tetragonal LaBiAl$_2$O$_6$ [P4/mmm, tetragonal] by DFT-PBEsol -> computed smallest direct gap 3.045 eV